[DFT (r2SCAN)] diamond (carbon), H_i center, 0 charge state, D3d symmetry: ⟨d(H–C)⟩ over 2 C neighbors of the defect H = 1.130 Å, net spin magnetic moment = 1 μB
[rev-vdW-DF2//r²SCAN+rVV10] 4H-SiC(11-20) with all other sites capped by H, reaction Cl* + H* → HCl(g) (recombinative desorption) at two bonded surface atoms (Si-Cl and C-H), surface cell area 1.07 nm² (remark: r2SCAN+rVV10 missed its lab check on barriers; no saddle was found): activation barrier = 3.82 eV
[HSE06 (partly with r²SCAN force constants) + T-matrix and Boltzmann transport] silicon, Sb_Si center, q = +1, defect density 1×10²⁰ cm⁻³, without phonon-carrier scattering (remark: the same calculation in r2SCAN missed its lab check on dopants that give free carriers): average phonon-defect scattering rate at 1 THz due to the mass difference only = 0.34 ns⁻¹, average phonon-defect scattering rate at 1.5 THz due to the mass difference only = 2.4 ns⁻¹, average phonon-defect scattering rate at 2 THz due to the mass difference only = 13 ns⁻¹, average phonon-defect scattering rate at 3 THz due to the mass difference only = 320 ns⁻¹, average phonon-defect scattering rate at 4 THz due to the mass difference only = 88 ns⁻¹, average phonon-defect scattering rate at 6 THz due to the mass difference only = 61 ns⁻¹
[HSE06 on r²SCAN geometries] a-InGaZnO4 (cooling rate 3 K/ps), Ga atom (bonded to 4 O; 2.31 Å from the defect) at interstitial H (charge +1; as a hydroxyl; nearest metals Ga at 2.3 Å, Ga at 2.6 Å, In at 2.8 Å, In at 3.1 Å and In at 3.1 Å) (remark: such values missed their lab check; a learned potential made the glass): C_Q(⁷¹Ga) = -23.7 MHz